atomic F adsorbed on bare cubic TaN(100), distorted, coverage 0.65 per nm²; vdW-DF2 (remark: distant slab atoms move, so it may depend on the cell's size; the thin slab distorts; the surface is metastable, as it has a lower form); shortest bond length between an F atom of the adsorbate and an Ta atom of the surface 1.95 Å